Simulation summary

silicon (Si), C–O defect pair (C_i–O_i), charge +1, Cs symmetry, local vibrational mode: the 3rd highest of 4 / HSE06 at r2SCAN's lattice / harmonic vibrational frequency (64-site supercell, single k-point): 744 cm^-1
HZO (HfZrO4) [Pc, no. 7], H–O defect pair (H_i–O_i), polar orthorhombic phase, Hf and Zr in alternate (001) planes, charge -3, C1 symmetry, local vibrational mode: the 2nd highest of 4 / PBEsol at r2SCAN's lattice / harmonic vibrational frequency (96-site supercell, single k-point): 1199 cm^-1